First-principles data

HISS gives a complex of H at an interstitial site and substitutional Ag in Si-I (net spin 1 μB at charge +1 and 2 μB at charge 0) (remark: the spin is unsure; from an extrapolated curve; such barriers missed their lab check, and real ones can be far lower) a classical thermal barrier for hole capture from the 1D configuration-coordinate model, starting charge state 0 of 0.05 eV.
DD-PBE0 gives oxygen vacancy in amorphous mixed In–Ga oxide, metal ratio In:Ga = 1:5 (180-atom sample no. 1) (remark: a learned potential made the glass; not checked against measurements) a (+2/0) charge transition level below the conduction band minimum, between the most stable site of each charge state of 0.44 eV.
HSE06 ΔSCF on r²SCAN+rVV10 geometries predicts that a C atom (in C5H13OSi; bonded to H, O and 2 C) of the adsorbed product of the step O-SiMe2(NMe2)* + iPrOH → O-SiMe2(OiPr)* + HNMe2 (earlier: SiMe2(NMe2)2 binds at O-H and loses NMe2 as HNMe2) on α-cristobalite SiO2(101) with 4.9 single silanols per nm² (coverage 0.61 per nm²) (remark: its lab check passed, but had no case like this; the product may have lower forms) has an E<sub>B</sub>(C 1s) (adsorbate-free surface E<sub>vac</sub> = 0, calibrated to one experimental line) of 292.68 eV.
B3LYP-D4/C-PCM with no outer waters predicts that aqueous [Fe(CN)(H2O)5]²⁺ (octahedral, sextet, ligand bound by 1 C; ligand, in any protonation state: cyanide) has an internuclear distance between the most positively charged H and the O bonded to it of 0.974 angstrom, a vibrational zero-point energy of 344.5 kJ/mol and a number of atoms directly bonded to the iron atom of 6.
one-shot HSE06 on r²SCAN+rVV10 orbitals and geometries gives a freestanding HfO<sub>2</sub> membrane with (001) faces and 6 cation layers, derived from the polar oIII polymorph (Pca2_1) (polar axis c, with 1 × (O replaced by 2 Cl) on each face per 26 Å² cell, faces named by its polarization as cut) (remark: not checked against measurements) an E(parent bulk) − E(monoclinic P21/c bulk) of 71.9 meV per cation.
r²SCAN+rVV10 predicts that a surface Al atom (bonded to 6 O; 3.6 Å below the adsorbate-free surface's top heavy atom) beside reacted F2 (split into 2 × F (on Al)) on non-crystalline Al<sub>2</sub>O<sub>3</sub> carrying 7.2 OH per nm² of surface (coverage 0.90 per nm²) (remark: one small patch, and a learned potential made the glass; the surface is metastable, as it has a lower form; other products may be lower) has a length of the shortest aluminum–oxygen bond of 1.77 angstrom and a maximum Al–O bond length of 2.22 angstrom.
ωB97X-D3(BJ) predicts that gaseous CH3CCl3 (name: 1,1,1-trichloroethane) has a Hirshfeld group charge of CH<sub>3</sub> of 0.04 e, a Hirshfeld charge on the C atom not bonded to H of 0.03 e and a Hirshfeld charge on each Cl atom of -0.02 e.
scalar-relativistic Hartree-Fock gives the isolated neutral Tc–I diatomic system (lowest electronic state found, relative to the separate atoms) (remark: not checked against measurements) a potential energy of interaction with the atoms 0.8 Å apart of 654.8 eV, a potential energy of interaction with the atoms 0.9 Å apart of 418.7 eV, a potential energy of interaction with the atoms 1 Å apart of 276.0 eV, a potential energy of interaction with the atoms 1.1 Å apart of 184.5 eV, a potential energy of interaction with the atoms 1.2 Å apart of 124.6 eV and a potential energy of interaction with the atoms 1.3 Å apart of 84.48 eV.
DD-PBE0 on HSE06 geometries predicts that Co on Zn's site in wurtzite ZnO [P63mc] (charge +1, spin 2, about Cs symmetry, nucleus: Co with 4 O at 1.86 to 1.89 Å, part of the defect and with the most spin) (remark: transition-metal guests' couplings missed their lab check; the orbital term is left out, and may be large) has a ⁵⁹Co isotropic hyperfine parameter a of -157 MHz and an anisotropic ⁵⁹Co hyperfine parameter b (A∥ = a + 2b) of 45.5 MHz.
DFT-HSE06 predicts that substitutional Co on the W site next to Se vacancy in freestanding 2H-WSe<sub>2</sub> monolayer (remark: not checked against measurements) has a binding energy (positive means attraction) for neutral pair from neutral constituents of 1.50 eV.
r²SCAN+rVV10 predicts that calcium-doped ZrO<sub>2</sub> in the polar Pca2_1 phase, Ca on 3.12% of cation sites with compensating V_O on 1.56% of O sites (clamped to the polar phase's (111) plane at 0% biaxial strain, in its own lowest orientation, one quasi-random Zr31CaO63 cell) has a volume per cation of 34.08 Å³ and an average biaxial film stress σ<sub>f</sub> (compressive negative) of 0.1 GPa.
PBE0-D3(BJ)//ωB97X-D3(BJ) gives the product complex of the gas-phase ligand exchange Co(CH2CHCH2)(CO)3 + SiH3N(CH3)2 → Co(N(CH3)2)(CO)3 + SiH3CH2CHCH2 (singlet) (remark: not checked against measurements) an enthalpy change from the free reactants at 298 K of 102.1 kJ/mol.
HSE06 on r²SCAN+rVV10 geometries gives a freestanding Hf<sub>0.5</sub>Zr<sub>0.5</sub>O<sub>2</sub> membrane with (101) faces and 8 cation layers, derived from the polar oIII polymorph (Pca2_1) (polar axis c, Hf and Zr in alternate planes, with 1 × (OH⁻ added on the positive face and H⁺ added on the negative face) per 37 Å² cell) (remark: not checked against measurements; sensitive to the arrangement of H; the k-mesh can miss a band edge) a bulk-referenced electron affinity (positive polarization face) of 1.36 eV and an E<sub>ea</sub> relative to the bulk conduction-band edge (negatively polarised face) of 1.14 eV.
LAK on r²SCAN geometries predicts that a Zn atom (neighbours O at 1.89, 1.94, 1.95 and 1.96 Å; nearest metal Ga at 3.06 Å; 3.94 Å from the defect) at an O vacancy holding one H (charge 0; as H on metal; the missing O was bonded to 3 Ga; nearest metals Ga at 1.7 Å, Ga at 1.9 Å, Ga at 2.1 Å, Zn at 2.6 Å and Zn at 3.4 Å) in a-Ga-Zn-O (cation ratio Ga:Zn = 1:2) (remark: a learned potential made the glass; it may ionize in a larger cell; this form is never the stable one in HSE06) has a N<sub>s</sub>↑ − N<sub>s</sub>↓ in the atom's PAW sphere of 0.002 electrons, a p-orbital spin population in the atom's PAW sphere of 0.002 electrons and a d component of the site-projected spin magnetisation (PAW sphere) of 0.002 electrons.
r²SCAN with HSE06 band edges + a hydrogenic model with r²SCAN's band mass predicts that a substitutional P impurity at the In site in w-InN (remark: an unsure finite-size correction; this method missed its lab check) has a (2+/+) level relative to the valence band maximum of 0.66 eV, a (2+/+) level's depth below the conduction band minimum of 0.02 eV, a (+/0) level relative to the valence band maximum of 0.67 eV and a (+/0) level's depth below the conduction band minimum of 0.01 eV.
ωB97X-D3(BJ) gives gaseous In(MeCp)Me2⁺ (doublet, cation of: dimethyl(methylcyclopentadienyl)indium) an In Hirshfeld charge of 0.70 e, a Hirshfeld charge on the MeCp ligand of 0.40 e, a lowest Hirshfeld charge on a single methyl ligand of -0.06 e, a most positive methyl ligand charge (Hirshfeld) of -0.05 e, an unpaired spin population on indium from Hirshfeld analysis of 0.03 and a Hirshfeld spin population on the MeCp ligand of 0.93.
r²SCAN+SOC + Boltzmann transport predicts that Pd<sub>2</sub>B [Pnnm, orthorhombic] (remark: the same calculation in r2SCAN missed its lab check) has a phonon-limited electrical resistivity along a at 373 K of 13.6 μΩ cm, a b-axis phonon-limited resistivity at 373 K of 10.2 μΩ cm, a ρ<sub>ph</sub> along the c axis at 373 K of 29.9 μΩ cm and a directionally averaged electron-phonon resistivity at 373 K of 14.6 μΩ cm.
DFT-HSE06 predicts that Te on C's site in 4H-SiC [P63mc] (4H polytype, quasi-cubic (k) C site, neutral) (remark: from a small supercell, whose images affect the defect strongly) has an on-site spring constant k<sub>min</sub> of tellurium in the most compliant direction of 20.8 eV/Å², a middle eigenvalue of the on-site force-constant matrix of Te of 24.9 eV/Å² and a maximum principal value of the onsite force-constant tensor Φ<sub>ii</sub> of the tellurium atom of 25.8 eV/Å².
r²SCAN+rVV10 predicts that the reaction [C2H5S]* + Ru(tmm)(CO)3 → [C2H5S]Ru(tmm)(CO)2* + CO (Ru(tmm)(CO)3 = tricarbonyl(trimethylenemethane)ruthenium) at a full inhibitor layer of ethanethiol (bound by EtSH → C2H5S* + ½ H2; 6.1 per nm²) on clean (111) surface of copper (1.48 nm² cell) (remark: not checked against measurements; from a constrained structure, not a true saddle; other bonds change too; the true top may be higher) has an energy of the transition state with respect to the separated reactants of 2.16 eV and a transition-state energy relative to the adsorbed state of 2.49 eV.
PBE0-D3(BJ)//ωB97X-D3(BJ) predicts that the product complex of the gas-phase reaction Al(CH3CH(CH3)O)(CH3)2 + SiH(OSiH3)3 → AlH(CH3CH(CH3)O)(CH3) + Si(CH3)(OSiH3)3 (singlet; second reactant: a molecular model of a hydride; surface modeled: silica) (remark: not checked against measurements) has an enthalpy change from the free reactants at 298 K of -113.7 kJ/mol.
PBEsol ΔSCF on r²SCAN geometries gives Zr on Ga's site in zinc-blende GaAs [F-43m] (charge +1, atom: As with 4 Ga at 2.45 to 2.46 Å, 4.7 Å from the defect) (remark: such values missed their lab check; one k-point can split like atoms by about 0.3 eV) an As 3d core-level shift relative to the perfect crystal of 0.20 eV.
DFT-r2SCAN predicts that a complex of a substitutional Si impurity at the Ga site and a substitutional Al impurity at the Ga site in InGaZnO<sub>4</sub> [P2/m, monoclinic] (Ga and Zn ordered in rows, charge +1, C1 but nearly Cs symmetry, local vibrational mode: the highest of 6, mainly a stretch of O-Si) (remark: its lab check passed, but had no case like this) has a ²⁸Si→³⁰Si isotope shift of the harmonic frequency for the defect's Si atom of -12.2 cm^-1 and a harmonic isotopic shift on replacing ¹⁶O with ¹⁸O at a site 1.63 Å from the defect's Si of -24.8 cm^-1.
r²SCAN+rVV10 predicts that SiH3(NiPr2) adsorbed on bare cubic TaN(100), distorted (coverage 0.65 per nm², intact) (remark: the thin slab distorts; the surface is metastable, as it has a lower form; at best metastable, as a reacted form is lower in r2SCAN+rVV10) has a shortest adsorbate–surface H–Ta distance of 1.99 angstrom, a shortest adsorbate–surface Si–N distance of 1.75 angstrom, a largest Si-H bond length change upon adsorption of 0.166 angstrom, a largest C-N bond length change upon adsorption of 0.023 angstrom and a largest Si-N bond length change upon adsorption of 0.022 angstrom.
optB88-vdW on rev-vdW-DF2 geometries predicts that an ordered monolayer of the thiol C11H24S (R-SH → RS* + H*, R = undecyl, H* on a surface anion) on bare anatase TiO2(101) (remark: this kind of calculation missed its lab check; at one density or more, protons moved, so the layer isn't quite the equation's product) has a packing density with the lowest energy per molecule among 2.58, 3.45 and 5.17 of 2.58 molecules/nm².
scalar-relativistic Hartree-Fock gives the isolated neutral As–Sb diatomic system (lowest electronic state found, relative to the separate atoms) (remark: not checked against measurements) a potential energy of interaction with the atoms 1.3 Å apart of 53.99 eV, a potential energy of interaction with the atoms 1.4 Å apart of 35.86 eV, a potential energy of interaction with the atoms 1.5 Å apart of 23.51 eV, a potential energy of interaction with the atoms 1.6 Å apart of 15.02 eV, a potential energy of interaction with the atoms 1.8 Å apart of 5.321 eV and a potential energy of interaction with the atoms 2 Å apart of 1.266 eV.
rev-vdW-DF2 predicts that I/MoSi<sub>2</sub>(112) (adatom, Si-terminated tetragonal substrate, preadsorbed Si at 16.9 nm⁻²) (1.24 nm² cell) (remark: the surface itself rearranges; the layer rearranges into a lower form than its reference; the layer has a lower arrangement that the search missed) has a shortest I-Si distance (adsorbate I, surface Si) of 2.53 angstrom.
RPBE gives the hop of a single Sn impurity into an adjacent Au vacancy in Au [Fm-3m, cubic] (2.92 Å jump with fractional vector 0, 0.5, 0.5) (remark: not checked against measurements) a migration energy E<sub>m</sub> of 0.38 eV.
transition-state theory on r²SCAN+rVV10 gives the reaction O-H* + HfCp(NMe2)3 → O-Hf(NMe2)3* + CpH (HfCp(NMe2)3 = (cyclopentadienyl)tris(dimethylamido)hafnium) on β-Si<sub>3</sub>N<sub>4</sub>(0001) surface with OH and NH densities of 6.0 and 6.0 nm⁻², respectively (1.50 nm² cell, gas at 10 Pa) (remark: this method missed its lab check on sticking probabilities; an approximate top, which may be no true saddle; the slab has a lower form; with estimated vibrations) a log10 of the forward prefactor in s⁻¹ at 250 °C, with the adsorbed state as the initial state of 11.0 and a log10 of the forward rate constant from the adsorbed state (s⁻¹) at 250 °C of 1.7.
optB88-vdW//rev-vdW-DF2 predicts that adsorbed CHCOH on Ir(211) (remark: the same calculation in rev-vdW-DF2 missed its lab check) has an E<sub>ad</sub> (negative = bound) of -3.90 eV and a formation energy (gas-phase references: CH<sub>4</sub>, H<sub>2</sub>O, H<sub>2</sub>) of 1.53 eV.
LDA on r²SCAN+rVV10 geometries predicts that the Sc-for-Ga and O-for-N co-substitution pair at the (10-10) 180° domain wall of wurtzite-structure GaN (the zigzag inversion boundary IDB*, charge +1, defect at (0.333, 0.667, 0) and (-0.333, 0.333, 0) of the non-polar parent's cell, one defect per 99 Å² of wall) (remark: not checked against measurements; uncorrected for its images' field, which can attract the wall) has a binding energy between defect and domain wall, E<sub>b</sub> > 0 for attraction of 0.294 eV and a magnitude of ΔE between the domains on either side of the wall of 0.000 eV.
r²SCAN-D4//ωB97X-D3(BJ) gives gaseous RuCl2(CO) (name: carbonyldichlororuthenium) (remark: not checked against measurements) a vertical ionization energy of 9.20 eV, a vertical electron affinity (VEA) of 2.91 eV, an adiabatic electron affinity (AEA) of 3.12 eV and an anion vertical detachment energy of 3.17 eV.
ωB97X-D3(BJ) predicts that the saddle point for the gas-phase SiHCl<sub>3</sub> + AlH(CH<sub>3</sub>)<sub>2</sub> → SiH<sub>2</sub>Cl<sub>2</sub> + Al(CH<sub>3</sub>)<sub>2</sub>Cl ligand-exchange reaction (singlet path) has a length of the forming Al–Cl bond of 2.25 angstrom and an Al–Cl Mayer bond order (forming bond) of 0.68.